DFT results

monoclinic HfTiSnS6 (#8) was studied in r2SCAN+D3(BJ), where its conduction-band effective mass equals 0.71 m₀. Within r2SCAN, CaAgAuSiS4 (C2) is found to have a conduction-band effective mass of 0.33 m₀. monoclinic ordered WS1.5Te0.5 (#12) was studied in rev-vdW-DF2, where its conduction-band effective mass equals 0.56 m₀. Within GLLB-SC, rhombohedral YGaSe2 (#166) is found to have a conduction-band effective mass of 0.59 m₀. Within PBEsol, trigonal Al2WO6 (#162) is found to have a conduction-band effective mass of 1.51 m₀. orthorhombic Cs2Na4CuAgO4 (#65) was studied in MS1, where its conduction-band effective mass equals 0.54 m₀. Within PBEsol, hexagonal K3AgF4 (#194) is found to have a conduction-band effective mass of 0.52 m₀. Ba2AuO2I (R-3m) was studied in revTPSS, where its conduction-band effective mass equals 0.61 m₀.